Calculated properties

Compound & Case & Functional & Remark & Result \\
\hline
hydroxylated α-cristobalite SiO2(101) (single silanols, 4.9 OH/nm²) & reaction O-Sn(NMe2)3* + H2O2 → O-Sn(NMe2)2(OOH)* + HNMe2 (co-reactant's ligand exchange; following O-H* + Sn(NMe2)4 → O-Sn(NMe2)3* + HNMe2; the grafted Sn is bonded to one O of the surface), 1.63 nm² surface cell & HSE06-D3(BJ)//r2SCAN+rVV10 & - & lowest unoccupied eigenvalue of the final-state slab (E_vac = 0, any gas-phase product removed) -2.12 eV \\
H-terminated Si(110) (one H per surface Si atom) & etch step (*Si)(*SiH)2Si• + CH2F2(g) → (*Si)(*SiH)2SiF + CH2F(g) (the dangling bond taking F from CH2F2), 1.25 nm² supercell & HSE06-D3(BJ)//r2SCAN+rVV10 & its k-points omit Γ, so the gap may be too wide & lowest unoccupied orbital energy ε_LUMO of the slab relative to E_vac (post-step, any volatile product removed) -3.18 eV \\
H-terminated Ge(110) (one H per surface Ge atom) & etch step (*Ge)(*GeH)2Ge• + CH2F2(g) → (*Ge)(*GeH)2GeF + CH2F(g) (the dangling bond taking F from CH2F2), 1.36 nm² supercell & r2SCAN+rVV10 & its k-points omit Γ, so the gap may be too wide & lowest unoccupied orbital energy ε_LUMO of the slab relative to E_vac (post-step, any volatile product removed) -3.05 eV \\
(0001) surface of α-Al2O3, hydroxylated with 15.3 bridging OH per nm² & reaction O-H* + (O)2SiH(NMe2)* → (O)3SiH* + HNMe2 (later ligand exchange; following O-H* + SiH(NMe2)3 → O-SiH(NMe2)2* + HNMe2 and then O-H* + O-SiH(NMe2)2* → (O)2SiH(NMe2)* + HNMe2; the grafted Si is bonded to two O of the surface), 1.37 nm² surface cell & HSE06-D3(BJ)//r2SCAN+rVV10 & - & lowest unoccupied eigenvalue of the final-state slab (E_vac = 0, any gas-phase product removed) -0.64 eV \\